First-principles data

tetragonal SrSbP (P4/nmm) (+0.8% biaxial strain in the (001) plane) was studied in DFT (r2SCAN) (remark: doubtful: the k-mesh, or the interpolation on it, may be too coarse), where its density of electronic states g(E) within roughly 0.2 eV on either side of the Fermi level equals 0.092 states/eV per atom.

Within LDA (VWN), tetragonal TiCsICl2 (P4/mmm) (-1.5% uniaxial strain along [100]) is found to have a density of electronic states g(E) within roughly 0.2 eV on either side of the Fermi level of 0.835 states/eV per atom, a spin polarization near the Fermi level of 99.01 % and a maximum local spin moment of 1.522 μB.

Within DFT-PBE, trigonal PbTaCSn (P3m1) is found to have a density of electronic states g(E) within roughly 0.2 eV on either side of the Fermi level of 0.626 states/eV per atom.

Ag2Bi (R-3m) was studied in RPBE, where its density of electronic states g(E) within roughly 0.2 eV on either side of the Fermi level equals 0.294 states/eV per atom, its Fermi-surface average of v_F equals 11.21 10⁵ m/s, its unscreened plasma energy averaged over polarisation directions equals 7.386 eV, its ħω_p,ab equals 7.728 eV, its intraband plasma energy for polarisation parallel to the c axis equals 6.650 eV and its orientationally averaged ρλ figure of merit equals 11.85 10⁻¹⁶ Ω m².

Within rVV10, monoclinic PtTaS2Se2 (C2/m) is found to have a density of electronic states g(E) within roughly 0.2 eV on either side of the Fermi level of 0.549 states/eV per atom.

HfTiNbN3 (Imm2) was studied in DFT-PBEsol, where its density of electronic states g(E) within roughly 0.2 eV on either side of the Fermi level equals 0.363 states/eV per atom.

rock-salt VN (Fm-3m) was studied in SCAN, where its density of electronic states g(E) within roughly 0.2 eV on either side of the Fermi level equals 0.802 states/eV per atom and its Fermi-surface average of v_F equals 4.383 10⁵ m/s.

LaAu (Cmcm) was studied in DFT-PBEsol, where its density of electronic states g(E) within roughly 0.2 eV on either side of the Fermi level equals 0.725 states/eV per atom and its Fermi-surface average of v_F equals 4.409 10⁵ m/s.

Within DFT-PBE, AuCu3-type ScIn3 (Pm-3m) (remark: doubtful) is found to have a density of electronic states g(E) within roughly 0.2 eV on either side of the Fermi level of 0.524 states/eV per atom and a Fermi-surface average of v_F of 5.725 10⁵ m/s.

trigonal WSiC2 (P3m1) (+1% biaxial strain in the (0001) plane) was studied in DFT-PBEsol (remark: doubtful: the average over energy may be far from the value at the Fermi level itself, and can even change the other way), where its density of electronic states g(E) within roughly 0.2 eV on either side of the Fermi level equals 0.358 states/eV per atom.

hexagonal CrSmGe3 (P6_3/mmc) was studied in DFT-PBEsol, where its density of electronic states g(E) within roughly 0.2 eV on either side of the Fermi level equals 2.296 states/eV per atom, its spin polarization near the Fermi level equals 87.78 % and its maximum local spin moment equals 5.364 μB.

Within DFT-PBEsol, In2PSb (P3m1) (-0.5% biaxial strain in the (11-20) plane) (remark: doubtful: the k-mesh, or the interpolation on it, may be too coarse) is found to have a density of electronic states g(E) within roughly 0.2 eV on either side of the Fermi level of 0.059 states/eV per atom.

Within DFT (LDA), Cr3Re (P4/mmm) is found to have a density of electronic states g(E) within roughly 0.2 eV on either side of the Fermi level of 1.074 states/eV per atom and a Fermi-surface average of v_F of 3.470 10⁵ m/s.

Within DFT-PBEsol, Heusler Fe2MnSi (+2% uniaxial strain along [111], other dimensions held) is found to have a density of electronic states g(E) within roughly 0.2 eV on either side of the Fermi level of 1.003 states/eV per atom, a Fermi-surface average of v_F of 1.323 10⁵ m/s, a spin polarization near the Fermi level of 97.83 %, a maximum local spin moment of 2.440 μB, a total energy per atom referenced to zero strain of 6.305 meV/atom and a σ_uniaxial (tensile > 0) of 9.302 GPa.

BiSn (Fm-3m) was studied in DFT (LDA) (remark: doubtful), where its density of electronic states g(E) within roughly 0.2 eV on either side of the Fermi level equals 0.544 states/eV per atom and its Fermi-surface average of v_F equals 13.36 10⁵ m/s.

Within LAK, orthorhombic InCuAgIr (Pmmm) is found to have a density of electronic states g(E) within roughly 0.2 eV on either side of the Fermi level of 0.250 states/eV per atom and a Fermi-surface average of v_F of 7.600 10⁵ m/s.